First-principles data

compound; symmetry; case; theory; remark; result
NpCuAsO; P4/nmm; -; PBEsol+SOC; -; "DOS within ~0.2 eV of EF 1.355 states/eV per atom; maximum site-projected spin moment 2.858 μB; maximum on-site orbital magnetic moment (absolute value) 2.387 μB"
Ca2MgAg4Al3; P-4m2; on the lattice of Ca2MgAg4Ga3; PBEsol+D3(BJ); -; DOS within ~0.2 eV of EF 0.476 states/eV per atom
W-Ru-Cu compound WRuCu; I4mm; -; SG4; -; "DOS within ~0.2 eV of EF 0.912 states/eV per atom; ⟨vF⟩ 2.172 10⁵ m/s"
Nb6NiGa; Pm-3; -; DFT-PBEsol; -; DOS within ~0.2 eV of EF 1.416 states/eV per atom
Mn-Co-Al compound MnCo2Al; Fm-3m; -; OFR2; -; "DOS within ~0.2 eV of EF 0.500 states/eV per atom; ⟨vF⟩ 1.784 10⁵ m/s; spin polarization near EF 81.34 %; maximum site-projected spin moment 2.672 μB"
Au-Cu-Al compound AuCu2Al; P4/mmm; -; AM05; -; "DOS within ~0.2 eV of EF 0.302 states/eV per atom; ⟨vF⟩ 10.46 10⁵ m/s"
PbSiGe2; Amm2; -; DFT-HSE06; -; DOS within ~0.2 eV of EF 0.037 states/eV per atom
Ce-La-Cd-Pb compound CeLaCd3Pb3; P-4m2; ε_biax = -1.2% in the (100) plane; rev-vdW-DF2; -; DOS within ~0.2 eV of EF 1.270 states/eV per atom
Ti2InTe4 (titanium indium telluride); P2/m; same cell size and shape as Zr2InTe4; optB88-vdW; -; DOS within ~0.2 eV of EF 0.927 states/eV per atom
BaSrMg2Zn2N4; Amm2; -; DFT-r2SCAN; -; DOS within ~0.2 eV of EF 0.091 states/eV per atom
Ti2CoSb (titanium cobalt antimonide); P2_1/m; -; DFT (LDA); -; DOS within ~0.2 eV of EF 0.851 states/eV per atom
Nb-Mo-Al compound NbMoAl6; P4/mmm; -3% strain applied along the [001] axis; rVV10; -; "DOS within ~0.2 eV of EF 0.513 states/eV per atom; strain energy per atom 10.37 meV atom⁻¹; applied uniaxial stress (σ > 0 for tension) -7.220 GPa"
PdPtSi2; P4mm; +1% uniaxial strain along [100], other dimensions held; revTPSS; -; "DOS within ~0.2 eV of EF 0.210 states/eV per atom; ⟨vF⟩ 6.898 10⁵ m/s"
ZrRu2N (zirconium ruthenium nitride); P4/nmm; -; HSE12s; -; "DOS within ~0.2 eV of EF 0.334 states/eV per atom; spin polarization near EF 5.92 %; maximum site-projected spin moment 2.135 μB"
Ir-Pt-Ga compound Ir2PtGa3; P4/mmm; -; DFT-r2SCAN; -; DOS within ~0.2 eV of EF 0.498 states/eV per atom
Rb2TcF6 (rubidium technetium fluoride); P-3m1; -; DFT-r2SCAN; doubtful: the average over energy may be far from the value at the Fermi level itself, and can even change the other way; DOS within ~0.2 eV of EF 1.790 states/eV per atom